DFT-HSE06 predicts that Ga₃SbN₂ (Cmc2₁) (remark: doubtful: it includes the strain energy of another functional's geometry) has an energy of mixing ΔE_mix (reference states: GaN and GaSb, both in space group P63mc) of 324.9 meV atom⁻¹.